compound, space group, case, method, remark, result
Hf3ZrPd4Ge4, Pm, -0.5% biaxial strain in the (001) plane, PBEsol, -, "energy difference ΔE with respect to the unstrained lattice 0.777 meV atom⁻¹; average in-plane normal stress (+ tensile, − compressive) -1.516 GPa"
HgLi2GeS2Se2, Fmm2, +1% (001) biaxial strain, CHGNet 0.3.0 (machine-learned potential), -, "energy difference ΔE with respect to the unstrained lattice 0.290 meV atom⁻¹; average in-plane normal stress (+ tensile, − compressive) 0.196 GPa"
AlNi12P3, P4/mmm, +0.8% (100) biaxial strain, PET-MAD-S 1.6 (machine-learned potential), -, "energy difference ΔE with respect to the unstrained lattice 1.273 meV atom⁻¹; average in-plane normal stress (+ tensile, − compressive) 2.345 GPa"
Lu6O3N2, C2/m, "under biaxial strain of +1.5% in the (100) plane, other dimensions fixed", PET-MAD-S 1.6 (machine-learned potential), -, "energy difference ΔE with respect to the unstrained lattice 6.766 meV atom⁻¹; average in-plane normal stress (+ tensile, − compressive) 4.817 GPa"
Ru9Pt, P-6m2, +1.8% shear strain between [1-100] and [11-20], MACE-MPA-0 (machine-learned potential), -, energy difference ΔE with respect to the unstrained lattice 3.089 meV atom⁻¹; shear component of the stress tensor 3.917 GPa
Ni2PdCoSi4, Pm, -3% (001) biaxial strain, GFN1-xTB (tight binding), doubtful: it relaxed to a cell whose proportions differ from the given one's by over 8%, "energy difference ΔE with respect to the unstrained lattice 13.88 meV atom⁻¹; average in-plane normal stress (+ tensile, − compressive) -5.387 GPa"
3R-tungsten disulphide, -, under uniaxial strain of +0.5% in the [1-100] direction, r²SCAN+D3(BJ), -, energy difference ΔE with respect to the unstrained lattice 0.328 meV atom⁻¹; uniaxial stress σ (positive in tension) 1.187 GPa
Ni4PdCo2Pt, Pmmm, "uniaxial strain ∥ [100]: +1%, transverse dimensions constant", EAM (force field), -, energy difference ΔE with respect to the unstrained lattice 0.822 meV atom⁻¹; uniaxial stress σ (positive in tension) 2.210 GPa
AlAg6Co, P4/mmm, +1.5% (001) biaxial strain, EAM (force field), -, "energy difference ΔE with respect to the unstrained lattice 2.206 meV atom⁻¹; average in-plane normal stress (+ tensile, − compressive) 1.381 GPa"
PtIrGe2Si2, R-3m, -1.2% (0001) biaxial strain, r2SCAN, doubtful, energy difference ΔE with respect to the unstrained lattice 2.874 meV atom⁻¹
Cu6Co3TiZr2, Fmmm, +0.8% (001) biaxial strain, EAM (force field), doubtful: it relaxed to a cell whose proportions differ from the given one's by over 8%, "energy difference ΔE with respect to the unstrained lattice 1.162 meV atom⁻¹; average in-plane normal stress (+ tensile, − compressive) 1.751 GPa"
Ni2FeMn, Pmmm, under uniaxial strain of +1.5% in the [001] direction, SevenNet-l3i5 (machine-learned potential), not the ground state, energy difference ΔE with respect to the unstrained lattice 0.585 meV atom⁻¹; uniaxial stress σ (positive in tension) 0.905 GPa
FeRh2S4, P-1, "+2% uniaxial strain along [001], other dimensions held", PET-OMat-S (machine-learned potential), -, energy difference ΔE with respect to the unstrained lattice 2.963 meV atom⁻¹; uniaxial stress σ (positive in tension) 2.781 GPa
Ba2CuAgSb2, P-6m2, -2% uniaxial strain along [11-20], r2SCAN, -, energy difference ΔE with respect to the unstrained lattice 3.515 meV atom⁻¹; uniaxial stress σ (positive in tension) -1.795 GPa
delta-SnAu, -, -2% (0001) biaxial strain, CHGNet 0.3.0 (machine-learned potential), -, "energy difference ΔE with respect to the unstrained lattice 1.904 meV atom⁻¹; average in-plane normal stress (+ tensile, − compressive) -0.626 GPa"
87R-SiC, R3m, "+2.4% biaxial strain in the (11-20) plane, other dimensions held", r2SCAN, -, "energy difference ΔE with respect to the unstrained lattice 21.31 meV atom⁻¹; average in-plane normal stress (+ tensile, − compressive) 13.13 GPa"
W4Ge3Si5, Cm, "+3.6% biaxial strain in the (010) plane, other dimensions held", PET-MAD-S 1.6 (machine-learned potential), -, "energy difference ΔE with respect to the unstrained lattice 51.94 meV atom⁻¹; average in-plane normal stress (+ tensile, − compressive) 15.42 GPa"
Si4Ge3Sn, Pmm2, "under biaxial strain of +4.5% in the (010) plane, other dimensions fixed", r2SCAN, -, "energy difference ΔE with respect to the unstrained lattice 49.91 meV atom⁻¹; average in-plane normal stress (+ tensile, − compressive) 7.215 GPa"
CaRb2Se2O8, R-3m, "under biaxial strain of -2.25% in the (0001) plane, other dimensions fixed", PBEsol, -, "energy difference ΔE with respect to the unstrained lattice 6.350 meV atom⁻¹; average in-plane normal stress (+ tensile, − compressive) -2.711 GPa"
Cs6TeSO8F2, F-43m, -1.5% (111) biaxial strain, PBEsol, -, "energy difference ΔE with respect to the unstrained lattice 2.110 meV atom⁻¹; average in-plane normal stress (+ tensile, − compressive) -0.704 GPa"
Sb2AsS2, C2/m, +2.25% (001) biaxial strain, r²SCAN+D3(BJ), -, "energy difference ΔE with respect to the unstrained lattice 5.554 meV atom⁻¹; average in-plane normal stress (+ tensile, − compressive) 1.547 GPa"
SiTe, Cmc21, "+1.5% uniaxial strain along [001], other dimensions held", rev-vdW-DF2, -, energy difference ΔE with respect to the unstrained lattice 1.475 meV atom⁻¹; uniaxial stress σ (positive in tension) 1.289 GPa
Ga4AgPd3Ca2, P-4m2, -1% (001) biaxial strain, r2SCAN, doubtful, energy difference ΔE with respect to the unstrained lattice 0.687 meV atom⁻¹
tetradymite (Bi2Te2S), R-3m, shear strain of +4.5% between the [1-100] and [0001] directions, PBEsol+D3(BJ), -, energy difference ΔE with respect to the unstrained lattice 6.906 meV atom⁻¹; shear component of the stress tensor 1.493 GPa